Computed values

Within rev-vdW-DF2, a bilayer of MoSSe (Se-Mo-S from the bottom) on MoSSe (S-Mo-Se from the bottom) in AbA CbC stacking (sites lettered from the bottom, anions in capitals) (remark: not checked against measurements) is found to have a wavenumber of the rigid-layer shear mode of 11.6 cm^-1 and a wavenumber of the rigid-layer breathing mode of 29.4 cm^-1.

Within rev-vdW-DF2, a bilayer of WSSe (S-W-Se from the bottom) on WSSe (Se-W-S from the bottom) in AbA CbC stacking (bottom-up stacking notation, uppercase anions) (remark: not checked against measurements) is found to have a wavenumber of the rigid-layer shear mode of 13.8 cm^-1 and a wavenumber of the rigid-layer breathing mode of 25.7 cm^-1.

Within rev-vdW-DF2, an antiparallel bilayer of MoS2 in AbA BaB stacking (bottom-up stacking notation, uppercase anions) (remark: not checked against measurements) is found to have a wavenumber of the rigid-layer shear mode of 22.1 cm^-1 and a wavenumber of the rigid-layer breathing mode of 38.4 cm^-1.

Within optB86b-vdW, a bilayer of α-In2Se3-type Ga2S3 (fourfold side up) on α-In2Se3-type Ga2S3 (fourfold side down) in AbBcA CaBbC stacking (sites lettered from the bottom, anions in capitals) (remark: not checked against measurements) is found to have a wavenumber of the rigid-layer shear mode of 14.7 cm^-1 and a wavenumber of the rigid-layer breathing mode of 29.3 cm^-1.

Within optB86b-vdW, a bilayer of α-In2Se3 (fourfold side up) on α-In2Se3 (fourfold side down) in AbBcA BcAaB stacking (bottom-up stacking notation, uppercase anions) (remark: not checked against measurements) is found to have a wavenumber of the rigid-layer shear mode of 14.8 cm^-1 and a wavenumber of the rigid-layer breathing mode of 21.2 cm^-1.

an antiparallel bilayer of MoSe2 in AbA BaB stacking (bottom-up stacking notation, uppercase anions) was studied in optB86b-vdW (remark: not checked against measurements), where its wavenumber of the rigid-layer shear mode equals 18.0 cm^-1 and its wavenumber of the rigid-layer breathing mode equals 30.6 cm^-1.

Within optB86b-vdW, a parallel bilayer of HfSe2 in AbC BcA stacking (sites lettered from the bottom, anions in capitals) (remark: not checked against measurements) is found to have a wavenumber of the rigid-layer shear mode of 8.7 cm^-1 and a wavenumber of the rigid-layer breathing mode of 26.2 cm^-1.

Within rev-vdW-DF2, a bilayer of α-In2Se3-type In2S3 (fourfold side down) on α-In2Se3-type In2S3 (fourfold side up) in AcBbA BaAcB stacking (bottom-up stacking notation, uppercase anions) (remark: not checked against measurements; a layer's own planes slip at some shifts, so it may keep its form only by symmetry) is found to have a wavenumber of the rigid-layer shear mode of 13.7 cm^-1 and a wavenumber of the rigid-layer breathing mode of 26.1 cm^-1.

an AbC-AbC-stacked parallel HfS2 bilayer (bottom-up stacking notation, uppercase anions) was studied in optB86b-vdW (remark: not checked against measurements), where its wavenumber of the rigid-layer shear mode equals 16.8 cm^-1 and its wavenumber of the rigid-layer breathing mode equals 32.2 cm^-1.